Simulation summary

Q: What does PET-OMAD-S (machine-learned potential) give for Zr2HfGeO8 [I-4]?
A: The mixing enthalpy with respect to I41/a ZrGeO4 and I41/a ZrHfO4 is -11.06 meV atom⁻¹.